Calculations on the recoil ejection of F from the surface of H-terminated Si0.5Ge0.5(100)-(2×1) (one H per dimer atom) after addition of 0.8 HF per nm² (8.212 eV primary knock-on atom F, 0.76 Å deeper than the outermost atom, 1 F–Si bond to the slab, directed along the normal toward vacuum, 1.22 nm² cell, 0 K, one simulation) with r²SCAN molecular dynamics yield a force pulling the F back (at 6 fs) of 2.77 eV/Å, a force pulling the F back (at 12.54 fs) of 3.24 eV/Å, a force pulling the F back (at 18.66 fs) of 2.97 eV/Å, a force pulling the F back (at 27.06 fs) of 2.45 eV/Å, a force pulling the F back (at 37.56 fs) of 1.63 eV/Å and a force pulling the F back (at 49.56 fs) of 0.75 eV/Å.